{"formula": "tetragonal TiNb₂Sb", "sg": "#131", "xc": "HSEsol", "atomic volume [Å^3/atom]": 17.5}
{"formula": "tetragonal Zr₄NiGa", "sg": "#97", "xc": "MACE-MPA-0 (machine-learned potential)", "compression modulus [GPa]": 101}
{"formula": "tetragonal RuAl₂", "sg": "#139", "xc": "AM05+SOC", "atomic volume [Å^3/atom]": 13.7}
{"formula": "cubic TaNiCuAl", "sg": "#216", "xc": "HSE06", "calculated electronic band gap [eV]": 0.00}